Calculated properties

| Compound | Symmetry | Functional | Result |
|---|---|---|---|
| tetragonal CaAu$_3$Ge | I4mm | r²SCAN | Bader volume averaged over Ca sites 14.7 Å3; Bader volume averaged over Au sites 24.8 Å3; Bader volume averaged over Ge sites 16.7 Å3 |
| orthorhombic K$_4$TlF$_5$ | Immm | r²SCAN | b-axis hole effective mass 0.46 m0; hole effective mass along the a axis 1.8 m0 |